Simulation summary

Compound & Case & Method & Remark & Isotropic HFCC of magnesium-25 [MHz] & Anisotropic ²⁵Mg hyperfine coupling constant b (A∥ = a + 2b) [MHz] \\
\hline
rock-salt MgO & N-H pair (N_O–Hᵢ), charge -1, spin 1/2, about Cs symmetry, nucleus: Mg with 1 H at 1.87 Å and 6 O at 2.07 to 2.19 Å, 1.87 Å from the atom with the most spin & PBEsol on HSE06 geometries & this charge is never the stable one; the isotropic part lacks core polarization & 0.23 & -0.66 \\